Experimentally, NdOF (phase not stated) has a density of 6.69 g/cm³. rev-vdW-DF2 gives rhombohedral NdOF [R-3m] a D_calc of 6.63 g cm⁻³ and a signed distance to the hull of all other phases (positive above) of -51 meV/atom.

r²SCAN+rVV10 predicts that K2Zn3SnP4 [Cm] has a D_calc of 3.80 g cm⁻³, a signed distance to the hull of all other phases (positive above) of 7 meV/atom and an energy of cohesion of 2.90 eV/atom.

r²SCAN+U predicts that KGdCuO3 [C2/m] has a D_calc of 5.92 g cm⁻³ and a signed distance to the hull of all other phases (positive above) of -16 meV/atom.

DFT (r2SCAN) predicts that CaGeO5Sn [C2/c, monoclinic] has a D_calc of 5.03 g cm⁻³, a signed distance to the hull of all other phases (positive above) of -16 meV/atom and an energy of cohesion of 5.23 eV/atom.

r²SCAN+rVV10 predicts that AuI4Rb5 [I4/mmm, tetragonal] has a D_calc of 3.98 g cm⁻³, a signed distance to the hull of all other phases (positive above) of 29 meV/atom and an energy of cohesion of 2.77 eV/atom.

DFT (r2SCAN) gives Fe6Ge2Si [P-62m, hexagonal] a D_calc of 7.72 g cm⁻³, a signed distance to the hull of all other phases (positive above) of 53 meV/atom, an energy of cohesion of 4.57 eV/atom and a density of states at the Fermi energy of 0.33 per eV per atom.

DFT (r2SCAN) predicts that UFe2Si2 [I4/mmm] has a D_calc of 8.63 g cm⁻³, a signed distance to the hull of all other phases (positive above) of -39 meV/atom, an energy of cohesion of 5.25 eV/atom and a density of states at the Fermi energy of 0.48 per eV per atom.

r²SCAN+rVV10 predicts that Ag2Pd [C2/m, monoclinic] has a D_calc of 11.09 g cm⁻³, a signed distance to the hull of all other phases (positive above) of 7 meV/atom, an energy of cohesion of 3.66 eV/atom and a density of states at the Fermi energy of 0.29 per eV per atom.

DFT (r2SCAN) predicts that Mg3Se4Zn [P-43m, cubic] has a D_calc of 3.72 g cm⁻³, a signed distance to the hull of all other phases (positive above) of 15 meV/atom and an energy of cohesion of 3.39 eV/atom.

r²SCAN+rVV10 gives Y5Ge2Te2 [Cmce] a D_calc of 5.99 g cm⁻³, a signed distance to the hull of all other phases (positive above) of 66 meV/atom, an energy of cohesion of 5.10 eV/atom and a density of states at the Fermi energy of 0.76 per eV per atom.

DFT (r2SCAN) gives AuBiNa2 [Cmcm, orthorhombic] a D_calc of 7.02 g cm⁻³, a signed distance to the hull of all other phases (positive above) of -34 meV/atom and an energy of cohesion of 2.42 eV/atom.

OFR2 predicts that L11 CuNi has a D_calc of 9.47 g cm⁻³ and a density of states at the Fermi energy of 0.70 per eV per atom.